Q: What does PBEsol give for Co4Cu (I4/m, No. 87)?
A: The formation energy is 0.1 eV/atom.

Task: estimate the PBEsol result for RhPdAs (P4/nmm) (+1.6% uniaxial strain along [100], other dimensions held).
Answer: density of states within about 0.2 eV of the Fermi level 0.150 states/eV per atom, energy relative to the unstrained cell 2.702 meV/atom and uniaxial stress, positive in tension 3.643 GPa

Task: estimate the BLYP+D3(BJ) result for ordered GaTe0.5Se0.5 (P-6m2, No. 187) (remark: doubtful: it relaxed to a cell whose proportions differ from the given one's by over 8%).
Answer: bulk modulus 39 GPa

Q: What does PBEsol+DMFT give for Y4CuO7 (C2/m, No. 12) (remark: doubtful: the run may have ended in a false, metastable or unconverged electronic or spin state)?
A: The calculated band gap is 0.0 eV.

Q: What does r2SCAN give for Cs4TlAs3 (Pmm2, No. 25)?
A: The formation energy is -0.5 eV/atom.

Q: What does PBEsol give for RuCoSi (P4/nmm) (+3% biaxial strain in the (001) plane)?
A: The lattice constant a is 3.614 Å, the lattice constant c is 5.670 Å, the density is 8.435 g/cm³, the mean distance to the nearest neighbour is 2.310 Å, the shortest distance from Co to its first shell of neighbours is 2.307 Å and the longest distance from Co to its first shell of neighbours is 2.636 Å.

Q: What does PBEsol give for Rh3IrAl4 (P4/mmm, No. 123)?
A: The density of states within about 0.2 eV of the Fermi level is 0.294 states/eV per atom, the shear modulus (Hill average) is 109.3 GPa, the Young's modulus (Hill average) is 281.5 GPa, the elastic constant C11 is 345.1 GPa, the elastic constant C12 is 157.7 GPa and the elastic constant C13 is 160.7 GPa.

Q: What does HSE03 give for FeCoPd4Ni10 (C2/m, No. 12) (ε_[010] = -0.5%, uniaxial)?
A: The calculated band gap is 0.0 eV.

Task: estimate the AM05 result for InGa2AlP2N2 (P2, No. 3) (+2% strain along [010], no Poisson relaxation).
Answer: calculated band gap 0.0 eV

Q: What does r2SCAN give for Sr2Ag2MgO2Se2 (I4/mmm, No. 139)?
A: The calculated band gap is 1.4 eV.

Task: estimate the PET-OMat-S+D3(BJ) (machine-learned potential) result for monoclinic Cu2SiS3 (Cc, No. 9) (+3% biaxial strain in (001), no Poisson relaxation).
Answer: energy relative to the unstrained cell 19.04 meV/atom and mean in-plane stress, positive in tension 5.560 GPa

Task: estimate the r2SCAN result for ordered AlSe0.5S0.5 (P2/m, No. 10).
Answer: calculated band gap 1.9 eV